Calculations on gaseous ReCp(CO)2(py) (py: pyridine) with PBE0-D3(BJ) yield a shortest Re-C distance, centre to ligand of 1.885 angstrom, a maximum Re-C distance between the central atom and its ligands of 2.320 angstrom, a coordination bond length Re-N, central atom to ligand of 2.130 angstrom, an intrinsic atomic orbital (IAO) charge of the central Re atom of 0.59 e and a Bader partial charge on the Re centre of 1.21 e.